DD-RSH-CAM predicts that a W-on-Pb substitution (W(Pb)) in rock-salt lead monoselenide (Fm-3m, no. 225) has a distance from the W atom to its nearest neighbour, Se (charge +4) of 2.51 Å, a displacement of the W atom from the lattice site (charge +4) of 0.01 Å, a distance from the W atom to its nearest neighbour, Se (charge +3) of 2.58 Å, a displacement of the W atom from the lattice site (charge +3) of 0.01 Å, a distance from the W atom to its nearest neighbour, Se (charge +2) of 2.61 Å and a displacement of the W atom from the lattice site (charge +2) of 0.04 Å.